Calculated properties

| compound | space group | case | experiment | theory | result |
|---|---|---|---|---|---|
| orthorhombic Sr2PtAl | Amm2 | - | - | PBEsol | ρ_calc 5.711 g/cm^3; average nearest-neighbour interatomic distance 2.853 Å; a 4.313 Å; cell parameter along the b axis 4.704 Å; c lattice constant 11.39 Å; average distance from the Sr site to its 7 nearest neighbors 3.343 Å |
| MgZn3Si2O8 | Cm | - | - | HSE06 | ρ_calc 5.399 g/cm^3; average nearest-neighbour interatomic distance 1.850 Å; a 9.501 Å; cell parameter along the b axis 2.758 Å; c lattice constant 9.497 Å; cell angle beta (conventional cell) 90.19 deg |
| orthorhombic PtAl | Pmmn | - | PtAl (P213): density = 12.8 g/cm³ (X-ray) | PBEsol | ρ_calc 12.52 g/cm^3; average nearest-neighbour interatomic distance 2.564 Å; a 2.837 Å; cell parameter along the b axis 3.904 Å; c lattice constant 5.317 Å; average distance from the Pt site to its 12 nearest neighbors 2.789 Å |
| CdHe2HfF6 | Fm-3m | - | - | r²SCAN | ρ_calc 4.557 g/cm^3; average nearest-neighbour interatomic distance 2.220 Å; a 8.443 Å; average distance from the Hf site to its 6 nearest neighbors 2.001 Å |
| Nb2Mo5W | I4/mmm | - | - | r²SCAN | ρ_calc 10.90 g/cm^3; average nearest-neighbour interatomic distance 2.759 Å; a 6.374 Å; c lattice constant 6.370 Å; average distance from W to its 8 nearest neighbors 2.759 Å; average distance from Mo to its 8 nearest neighbors 2.759 Å |
| ZrHf2Mo | P4/mmm | - | - | r²SCAN | ρ_calc 10.98 g/cm^3; average nearest-neighbour interatomic distance 2.920 Å; a 3.354 Å; c lattice constant 7.310 Å; average distance from the Hf site to its 13 nearest neighbors 3.119 Å |
| cubic VRuIrGa | F-43m | - | - | r²SCAN | ρ_calc 12.60 g/cm^3; average nearest-neighbour interatomic distance 2.607 Å; a 6.020 Å; average distance from the V site to its 8 nearest neighbors 2.607 Å |
| cubic Ni4AlGe3 | Im-3m | - | - | r²SCAN | ρ_calc 8.127 g/cm^3; average nearest-neighbour interatomic distance 2.515 Å; a 5.809 Å; average distance from Al to its 8 nearest neighbors 2.515 Å; average distance from Ge to its 8 nearest neighbors 2.515 Å |
| tetragonal ZrRuAg2 | I4/mmm | - | - | r²SCAN | ρ_calc 10.02 g/cm^3; average nearest-neighbour interatomic distance 2.703 Å; a 3.822 Å; c lattice constant 9.259 Å; average distance from the Ru site to its 12 nearest neighbors 2.902 Å |
| orthorhombic ordered TaGe0.25Sn0.75 | Cmmm | - | - | r²SCAN | ρ_calc 12.57 g/cm^3; average nearest-neighbour interatomic distance 2.812 Å; a 7.502 Å; cell parameter along the b axis 8.498 Å; c lattice constant 4.778 Å; average distance from the Ta site to its 4 nearest neighbors 2.818 Å |
| Cu2MoBr6 | R-3 | - | - | r²SCAN+rVV10 | ρ_calc 5.251 g/cm^3; average nearest-neighbour interatomic distance 2.601 Å; a 6.472 Å; c lattice constant 18.37 Å; average distance from the Cu site to its 6 nearest neighbors 2.620 Å |
| rhombohedral Li2Cd2PBi | R3m | - | - | r²SCAN | ρ_calc 5.840 g/cm^3; average nearest-neighbour interatomic distance 2.702 Å; a 4.580 Å; c lattice constant 22.48 Å; average distance from the Bi site to its 8 nearest neighbors 2.898 Å |
| Cs2MgI2Br2 | I4/mmm | - | - | r²SCAN | ρ_calc 4.103 g/cm^3; average nearest-neighbour interatomic distance 3.084 Å; a 5.507 Å; c lattice constant 18.78 Å; mean nearest-neighbour distance of Br 2.753 Å; mean nearest-neighbour distance of I 2.919 Å |
| orthorhombic KIn2F7 | Cmmm | - | KIn2F7 (P21/m): density = 4.58 g/cm³ (single crystal, measured density) | r²SCAN | ρ_calc 4.450 g/cm^3; average nearest-neighbour interatomic distance 2.188 Å; a 6.673 Å; cell parameter along the b axis 10.83 Å; c lattice constant 4.149 Å; average distance from the In site to its 7 nearest neighbors 2.129 Å |
| MgSbS2Br | C2/m | - | - | HSE06 | ρ_calc 4.027 g/cm^3; average nearest-neighbour interatomic distance 2.536 Å; a 12.80 Å; cell parameter along the b axis 3.826 Å; c lattice constant 9.772 Å; cell angle beta (conventional cell) 91.61 deg |
| orthorhombic ScCN2F | Cmcm | - | - | r²SCAN | ρ_calc 3.268 g/cm^3; average nearest-neighbour interatomic distance 1.563 Å; a 3.157 Å; cell parameter along the b axis 9.114 Å; c lattice constant 7.346 Å; average distance from the Sc site to its 9 nearest neighbors 2.417 Å |
| monoclinic WTiSiGe3 | Cm | - | - | r²SCAN | ρ_calc 8.807 g/cm^3; average nearest-neighbour interatomic distance 2.663 Å; a 8.895 Å; cell parameter along the b axis 3.287 Å; c lattice constant 6.644 Å; cell angle beta (conventional cell) 112.0 deg |
| orthorhombic Hf2WTiSi4 | Pmm2 | - | - | r²SCAN | ρ_calc 8.920 g/cm^3; average nearest-neighbour interatomic distance 2.646 Å; a 3.129 Å; cell parameter along the b axis 8.204 Å; c lattice constant 5.083 Å; average distance from the Hf site to its 12 nearest neighbors 2.898 Å |
| MgO2 | Pnnm | - | MgO2 (Pa-3): density = 3.3 g/cm³ | r²SCAN | ρ_calc 3.253 g/cm^3; average nearest-neighbour interatomic distance 1.676 Å; a 3.819 Å; cell parameter along the b axis 4.829 Å; c lattice constant 3.117 Å; average distance from the Mg site to its 8 nearest neighbors 2.287 Å |
| rhombohedral CdHg2Cu2Te5 | R3m | - | - | r²SCAN | ρ_calc 6.902 g/cm^3; average nearest-neighbour interatomic distance 2.680 Å; a 4.403 Å; c lattice constant 54.97 Å; average distance from the Cu site to its 4 nearest neighbors 2.605 Å |
| tetragonal LaPdAs | I4_1md | - | - | r²SCAN | ρ_calc 7.787 g/cm^3; average nearest-neighbour interatomic distance 2.736 Å; a 4.225 Å; c lattice constant 15.31 Å; average distance from the Pd site to its 3 nearest neighbors 2.496 Å |
| GaAl2P3 | Pmn21 | - | - | r²SCAN | ρ_calc 2.929 g/cm^3; average nearest-neighbour interatomic distance 2.367 Å; a 3.870 Å; cell parameter along the b axis 11.61 Å; c lattice constant 5.466 Å; average distance from the P site to its 4 nearest neighbors 2.369 Å |
| monoclinic FeRu2Co3Ga6 | C2/m | - | - | r²SCAN | ρ_calc 9.620 g/cm^3; average nearest-neighbour interatomic distance 2.489 Å; a 8.252 Å; cell parameter along the b axis 5.784 Å; c lattice constant 6.476 Å; cell angle beta (conventional cell) 107.7 deg |
| SnPtS4 | P3m1 | 1 + 1 superlattice | - | r²SCAN+D3(BJ) | ρ_calc 5.816 g/cm^3; average nearest-neighbour interatomic distance 2.474 Å; a 3.594 Å; c lattice constant 11.28 Å; average distance from Sn to its 6 nearest neighbors 2.550 Å; average distance from Pt to its 6 nearest neighbors 2.398 Å |